Computed values

Calculations on Ru/Si-terminated CsCl-type RuSi(110) slab with O in a subsurface interstitial position (O adlayer at 9.6 at./nm² (7 at./cell), most weakly held atom buried at its energetically preferred site 2.15–4.3 Å down, rest of the layer still on the surface) with rev-vdW-DF2 (remark: this method missed its lab check on pure metals; the layer reconstructs the surface, and other reconstructions may be lower; a whole plane shifted sideways, so it may depend on the slab's size; reference state: metastable, as a structure with another adatom moved lies lower) yield an energy relative to adsorbed O of 2.79 eV.

Calculations on subsurface interstitial O in the ferromagnetic Ni(111) slab (O adlayer at 4.2 at./nm² (2 at./cell), most weakly held atom buried at its energetically preferred site 2.15–4.3 Å down, rest of the layer still on the surface) with r2SCAN+rVV10 on rescaled rev-vdW-DF2 geometries (remark: the same calculation in rev-vdW-DF2 missed its lab check on pure metals) yield an energy relative to adsorbed O of 2.88 eV.

Calculations on interstitial O in the Pd(111) subsurface (least strongly bound atom of the O adlayer (10.1 nm⁻², 6 per cell), lowest-energy site at a depth of up to 2.15 Å, other adatoms remaining on the surface) with rev-vdW-DF2 (remark: this method missed its lab check on pure metals; a host atom moved far off its site; metastable, as a structure with a displaced host atom lies lower) yield an energy relative to adsorbed O of 0.01 eV.

With r2SCAN+rVV10 on rescaled rev-vdW-DF2 geometries, we obtain for O incorporated interstitially just under the mixed Ni–Si termination of NiSi(010) (b shortest, c longest (b < a < c), O layer of 5.2 nm⁻², 3 per cell, least tightly bound atom in the most stable site between 2.15 and 4.3 Å below the surface, with the others still on the surface) (remark: the same calculation in rev-vdW-DF2 missed its lab check on pure metals; metastable, as a structure with a displaced host atom lies lower) an energy relative to adsorbed O of 3.29 eV.

Calculations on interstitial O in the Ru(10-11) subsurface (least strongly bound atom of the O adlayer (4.5 nm⁻², 3 per cell), lowest-energy site at a depth of up to 2.15 Å, other adatoms remaining on the surface) with rev-vdW-DF2 (remark: this method missed its lab check on pure metals) yield an energy relative to adsorbed O of 2.70 eV.

With rev-vdW-DF2, we obtain for interstitial O in the Rh(111) subsurface (O adlayer at 14.2 at./nm² (8 at./cell), most weakly held atom buried at its energetically preferred site 2.15–4.3 Å down, rest of the layer still on the surface) (remark: this method missed its lab check on pure metals) an energy relative to adsorbed O of 1.81 eV.

Calculations on subsurface interstitial O under the Pt(111) surface (the most weakly bound atom of an adsorbed layer of 10.6 O atoms/nm² (5 per cell), with the others left on the surface, most stable site up to 2.15 Å deep) with BEEF-vdW on rescaled rev-vdW-DF2 geometries (remark: the same calculation in rev-vdW-DF2 missed its lab check on pure metals; the layer reconstructs the surface, and other reconstructions may be lower) yield an energy relative to adsorbed O of 0.77 eV.